Simulation summary

Compound  Symmetry  Case  measured  Functional  Remark  Result
CdP2  Pna21  Ir incorporated on the Cd sublattice (IrCd), 1 in every 16 substituted  undoped CdP2 (phase not stated): band gap = 2.02 eV  HSE  -  calculated largest spacing between adjacent energy levels near the Fermi level 0.742 eV; calculated ε(lowest unoccupied) − ε(highest occupied) 0.000 eV
CoAl3  P42/mnm  (100) face, 12.4 Å slab  -  GGA-PBEsol  -  surface energy 2.11 J m-2
Fe3Co2Ni  P4mm  (110) face, 5.2 Å slab  -  HISS  -  workfunction 4.01 eV
HfPdAgAl  F-43m  (110) face, 6.8 Å slab  -  MS-PBEl  -  surface energy 1.50 J m-2
PtAu3  C2/m  -  -  HISS  -  density of states within about 0.4 eV of the Fermi energy 0.185 states/eV per atom
ScFeSi  P4/nmm  (100) face, 5.8 Å slab  -  HSE12s  -  density of states within about 0.2 eV of the Fermi energy 0.551 states/eV per atom
tetragonal AgTaO3  -  (100) face, 5.5 Å slab  -  GGA-PBEsol  -  conduction band minimum below the vacuum level 3.78 eV
InGaAl2N4  C2/m  (010) face, 7.5 Å slab  -  LDA  doubtful: it includes the strain energy of another functional's geometry  surface energy 2.41 J m-2
BaRh2In  R-3m  -  -  HSE  -  density of states within about 0.2 eV of the Fermi energy 0.606 states/eV per atom; average electron speed at the Fermi level 4.599 10⁵ m/s
Hg2SeTe  R3m  Li substituting for Hg (site 1 of 8), 12.5% Li  -  HSE  -  calculated ε(lowest unoccupied) − ε(highest occupied) 0.000 eV
Mo2As3  P21/m  (100) face, 12.0 Å slab  -  GGA-PBEsol  -  density of states within about 0.2 eV of the Fermi energy 0.382 states/eV per atom
BeP2  C2/c  -  -  HSE  -  calculated largest spacing between adjacent energy levels near the Fermi level 1.599 eV; calculated ε(lowest unoccupied) − ε(highest occupied) 1.599 eV
Mn2Rh6B  Fm-3m  (111) face, 13.4 Å slab  -  r²SCAN  -  net spin moment 1.06 μ_B/atom
Pt7SnSb2  I4/mmm  (100) face, 7.9 Å slab  -  BEEF-vdW  -  density of states within about 0.2 eV of the Fermi energy 0.505 states/eV per atom
Li2MgGeTe4  I-4  I incorporated on the Te sublattice (ITe), 1 in every 16 substituted  -  r2SCAN+D3(BJ)-ATM  doubtful: it includes the strain energy of another functional's geometry  ΔE_sub -0.25 eV
SmB2C2  P4/mbm  (101) surface, 6.1 Å film  -  GGA-PBEsol  -  net spin moment 1.17 μ_B/atom
Mn2Ta2O7  C2/m  -  -  r²SCAN  not the ground state  unit-cell parameter a 6.614 angstrom; b-axis lattice constant 8.950 angstrom; unit cell dimension c 5.367 angstrom
NaGaBr4  Pnma  neutral Na vacancy, 24-atom cell  -  r2SCAN+D4  -  total magnetic moment per cell 0.992 μB; maximum local spin moment 0.125 μB
NbFe4Rh  F-43m  Mo incorporated on the Nb sublattice (MoNb), 1 in every 4 substituted  -  r²SCAN  doubtful  ΔE_sub 0.94 eV
Fe2Co5Ge  Pbam  (100) surface, 4.9 Å film  -  r²SCAN  -  surface energy 2.13 J m-2
Co2B  I4/mcm  Ta substituting for Co, 1 in 16  -  MACE-MPA-0 (machine-learned potential)  -  ΔE_sub -0.35 eV
Sr2RuCuZn6  C2/m  -  -  r²SCAN  -  average distance d_avg from Sr to the 22 nearest atoms 3.676 angstrom
MgScCu2  Fm-3m  -  -  PET-OMat-S (machine-learned potential)  -  polycrystalline longitudinal elastic wave velocity vl 4.957 km/s; polycrystalline transverse sound velocity 2.573 km/s; Debye temperature derived from elastic moduli 338.2 K
MnRuNiGa  F-43m  (110) surface, 4.1 Å film  -  r²SCAN  -  surface energy 1.99 J m-2